Simulation summary

## Ba2YSnO6 (Fm-3m)
DFT (r2SCAN) results
CIE 1976 lightness: 31
colour parameter a*: -2
CIE b*: -9
colour coordinate C* (CIELAB): 9

## GaGd3N (Pm-3m, No. 221)
DFT (r2SCAN) results
CIE 1976 lightness: 78
colour parameter a*: -6
CIE b*: 5
colour coordinate C* (CIELAB): 8

## Ga2Mg3Sn (P4/mmm, No. 123)
DFT (r2SCAN) results
CIE 1976 lightness: 88
colour parameter a*: 6
CIE b*: -2
colour coordinate C* (CIELAB): 6

## CaGaZn (P63/mmc, No. 194)
DFT (r2SCAN) results
CIE 1976 lightness: 84
colour parameter a*: 0.00
CIE b*: 14
colour coordinate C* (CIELAB): 14

## AgBaIn2Zn (Imm2, No. 44)
DFT (r2SCAN) results
CIE 1976 lightness: 82
colour parameter a*: 0.00
CIE b*: 4
colour coordinate C* (CIELAB): 4

## Hf2TiAl3 (P63/mmc)
DFT (r2SCAN) results
CIE 1976 lightness: 77
colour parameter a*: 4
CIE b*: -2
colour coordinate C* (CIELAB): 4

## LaO12W4 (Im-3m, No. 229)
r2SCAN+U results
CIE 1976 lightness: 64
colour parameter a*: 49
CIE b*: 74
colour coordinate C* (CIELAB): 89

## Ga2HfPt9 (P4/mmm, No. 123)
DFT (r2SCAN) results
CIE 1976 lightness: 82
colour parameter a*: -1
CIE b*: -3
colour coordinate C* (CIELAB): 3

## NbPRu (Pnma, No. 62)
DFT (r2SCAN) results
CIE 1976 lightness: 80
colour parameter a*: 0.00
CIE b*: 0.00
colour coordinate C* (CIELAB): 0.00

## FeNb2Si2 (Immm, No. 71)
DFT (r2SCAN) results
CIE 1976 lightness: 76
colour parameter a*: 2
CIE b*: 1
colour coordinate C* (CIELAB): 2

## Ir2Mo (Pnma, No. 62)
DFT (r2SCAN) results
CIE 1976 lightness: 83
colour parameter a*: 0.00
CIE b*: -2
colour coordinate C* (CIELAB): 2

## In2La3Rh4 (C2/m, No. 12)
DFT (r2SCAN) results
CIE 1976 lightness: 77
colour parameter a*: -1
CIE b*: 1
colour coordinate C* (CIELAB): 1